First-principles data

## the gas-phase ligand exchange WH2Cp2 + SiH3N(CH3)2 → WH(N(CH3)2)Cp2 + SiH4
transition-state theory with Eckart tunneling on ωB97M-V//ωB97X-D3(BJ) results
remark: not checked against measurements; part of the path wasn't followed, so the barrier may be higher
log10 k_HPL at 100 °C (k in cm³/molecule/s): -50.3
log10 k_HPL at 200 °C (k in cm³/molecule/s): -43.1
log10 k_HPL at 300 °C (k in cm³/molecule/s): -38.4
log10 k_HPL at 400 °C (k in cm³/molecule/s): -35.1

## bare Si0.5Ge0.5(100) with buckled dimers (p(2×2)), etch step (*Ge)2(*SiCl)GeCl → (*Ge)2GeCl2 + *Si (Cl moving from its neighbour; once the site has reacted with 1 Cl2), 1.22 nm² cell
r2SCAN+rVV10 results
remark: its k-points omit Γ, so the gap may be too wide; one random arrangement of the alloy
position of the slab's highest filled level prior to reaction, with the vacuum level set to zero: -5.67 eV
lowest unoccupied level of the slab relative to the vacuum level before reaction: -5.00 eV

## wurtzite zinc oxide (P63mc), Na dopant on a Zn site adjacent to a Na dopant on a Zn site, in its lowest form at each charge
DFT-HSE06 results
remark: the pair may not be bound; not checked against measurements
ΔEf (q = -2, EF = E_VBM) at a hydrostatic volume change ΔV/V0 = -1.5%: 138 meV
ΔEf (q = -2, EF = E_VBM) at a hydrostatic volume change ΔV/V0 = +1.5%: -144 meV
change in defect formation energy at -2% biaxial strain in the (001) plane for charge state -2, with the Fermi level at the VBM: 198 meV
change in defect formation energy at +2% biaxial strain in the (001) plane for charge state -2, with the Fermi level at the VBM: -276 meV
change in defect formation energy at -1% strain under uniaxial stress along [100] for charge state -2, most favorable orientation, Fermi level at the VBM: -4 meV
change in defect formation energy at +1% strain under uniaxial stress along [100] for charge state -2, most favorable orientation, Fermi level at the VBM: -70 meV

## amorphous InGaZnO_x (In/Ga/Zn molar ratio 1/3/2), In atom (bonded to 5 O; 3.60 Å from the defect) at interstitial H (charge +1; as a hydroxyl; nearest metals Ga at 2.5 Å, Ga at 2.5 Å, Ga at 3.3 Å, Zn at 3.4 Å and Ga at 3.5 Å)
HSE06 on r2SCAN geometries results
remark: such values missed their lab check, which had only other elements; a learned potential made the glass
C_Q (e²qQ/h) of ¹¹⁵In: -148 MHz

## Ta substituting for Si at the coincidence interface of Si-terminated CoSi2(111) with two sheets of graphene, substituting on the most open Si site, one solute atom per 1.10 nm², matched at 3:7 surface cells, rotated by 10.9°, graphene strained by 0.1% and 0.1%
r2SCAN+rVV10 results
remark: not checked against measurements; an idealized interface, with no sites tried inside the graphene
segregation energy relative to a substitutional site in bulk CoSi2 (negative = favorable segregation): 0.17 eV

## Ni(Me-amd) adsorbed on Si-terminated NiSi2(111) precovered with 15.6 Si per nm², 1.15 nm² cell, Me-amd: N,N'-dimethylacetamidinate
rev-vdW-DF2 results
remark: the surface itself rearranges; the layer rearranges into a lower form than its reference
adsorbate net charge from Bader charge analysis: -0.71 e
Δφ on adsorption: -1.46 eV
top harmonic vibrational frequency of the adsorbed species: 3066 1/cm

## amorphous oxide of In and Ga in the atomic ratio 1:2, In atom (with a share of the trapped electrons; neighbours O at 2.15, 2.21, 2.26, 2.41 and 2.58 Å; nearest metal Ga at 2.79 Å; 1.75 Å from the defect) at an O vacancy (charge 0; the missing O was bonded to 2 In and 1 Ga; nearest metals Ga at 1.5 Å, In at 1.8 Å, In at 2.3 Å, Ga at 3.4 Å and Ga at 3.4 Å)
LAK on r2SCAN geometries results
remark: such values missed their lab check, which had only other elements; a learned potential made the glass
C_Q (e²qQ/h) of ¹¹⁵In: -312 MHz
asymmetry parameter of the nuclear quadrupole interaction: 0.80

## rhenium (P63/mmc), free-standing 0.46 nm diameter [0001] nanowire, 5 atoms per repeat
DFT-r2SCAN results
remark: the relaxation wasn't fully converged; magnetic here, unlike the bulk, perhaps spuriously
mean bond-length relaxation (d_relaxed − d_ideal)/d_ideal from the ideal cut: -8.0 %
maximum wire width measured from nucleus to nucleus: 2.7 angstrom

## gaseous WCl5(OtBu)⁻, doublet, anion of: (tert-butoxo)pentachlorotungsten
ωB97X-D3(BJ) results
vibrational zero-point energy: 3.622 eV

## hydrogen interstitial close to the amorphous La2O3/amorphous SiO2 interface, 5.5 Å into the amorphous La2O3 from interface 1, bonded to 1 La + 1 O at charge +2, bonded to 4 La at charge -1
DFT-HSE06 results
remark: one site in one model
net spin magnetic moment in charge state +2: 1 μ_B
H–O bond length, the shortest bond of the H atom, in charge state +2: 0.996 angstrom
atomic charge of H in the intrinsic atomic orbital basis, charge state +2: 0.34 e
maximum on-site spin moment from Hirshfeld partitioning, on O, charge state +2: 0.48 μ_B

## elementary step N2O* → N2* + O* on CH2CHCHCH2-covered Mo(110) with 1.8 preadsorbed CH2CHCHCH2 per nm², 1.12 nm² cell
harmonic transition-state theory on optB88-vdW//rev-vdW-DF2 results
remark: the same calculation in rev-vdW-DF2 missed its lab check on clean surfaces' barriers; the layer rearranges into a higher form than its reference, and a lower one may exist; an adsorbed state may be short-lived; it may split as it lands; the layer has a lower arrangement that the search missed; no saddle, as the path falls straight to the products
base-10 logarithm of the forward reaction rate constant in s⁻¹ at 200 °C: 13.0
base-10 logarithm of the forward reaction rate constant in s⁻¹ at 300 °C: 13.1
base-10 logarithm of the forward reaction rate constant in s⁻¹ at 400 °C: 13.1

## initially bare Ag(111), after adsorbing 3.5 F per nm², reaction HF(g) → F(surface) + 1/2 H2(g), 0.86 nm² cell
rev-vdW-DF2//r2SCAN+rVV10 results
remark: r2SCAN+rVV10 missed its lab check
cumulative average reaction energy up to this coverage, starting from zero: 0.18 eV

## SiHI2–H bond-breaking step SiH2I2* → SiHI2* + H* on Si-terminated NbSi2(10-12) with 7.8 CH3O nm⁻² preadsorbed, 1.53 nm² cell
harmonic transition-state theory on r2SCAN+rVV10//rev-vdW-DF2 results
remark: the same calculation in rev-vdW-DF2 missed its lab check on clean surfaces' barriers; the surface itself rearranges; includes a transfer of charge that depends on the cell, and is probably overstated; the barrier may be too high, as the path starts above the reactants' lowest state; the layer rearranges into a higher form than its reference, and a lower one may exist; the barrier may be too low, as DFT didn't follow the whole path
base-10 logarithm of the per-site reverse rate constant in s⁻¹ at 300 °C and unit coverages: 3.6

## hydroxylated α-cristobalite SiO2(101) (single silanols, 4.9 OH/nm²), reaction Zr-O-H* + TiCl4 → Zr-O-TiCl3* + HCl (next cycle's ligand exchange; following O-H* + ZrCl4 → O-ZrCl3* + HCl and then O-ZrCl3* + H2O → O-ZrCl2(OH)* + HCl and then O-ZrCl2(OH)* + H2O → O-ZrCl(OH)2* + HCl and then O-ZrCl(OH)2* + H2O → O-Zr(OH)3* + HCl; the grafted Zr is bonded to one O and one OH of the surface), 1.63 nm² cell
r2SCAN+rVV10 results
remark: other bonds change too; charges from the smooth valence density
Bader charge on the reacting O atom in the transition state: -1.20 e
Bader charge on the reacting H atom in the transition state: 0.45 e
Bader charge on the reacting Ti atom in the transition state: 2.14 e
Bader charge on the reacting Cl atom in the transition state: -0.45 e

## HfI4···(CH3)2NNH2 reactant complex on the gas-phase protonolysis pathway to Hf(CH3N(CH3)NH)I3 + HI, singlet
r2SCAN-D4//ωB97X-D3(BJ) results
remark: not checked against measurements
H − H(separated reactants) at 298 K: -87.9 kJ mol⁻¹

## a-InGaZnO4 with OH coverage of 6.9 nm⁻², surface O atom (bonded to Ga and 2 Zn; 2.8 Å below the adsorbate-free surface's top heavy atom) beside intact adsorbed (3-dimethylaminopropyl)dimethylindium, coverage 0.86 per nm²
r2SCAN ΔSCF on r2SCAN+rVV10 geometries results
remark: its lab check passed, but had no case like this; one small patch, and a learned potential made the glass; the surface is metastable, as it has a lower form; partly dissociated, with a bond stretched by over 18%; a bond of the surface opens
EB(O 1s) (adsorbate-free surface E_vac = 0, calibrated to one experimental line): 534.85 eV
O 1s chemical shift referenced to the substrate's own O 1s line: 0.31 eV
initial-state component of the O 1s binding energy shift with respect to the substrate line: -0.14 eV
final-state (screening) contribution to the O 1s binding energy shift from the substrate line: 0.45 eV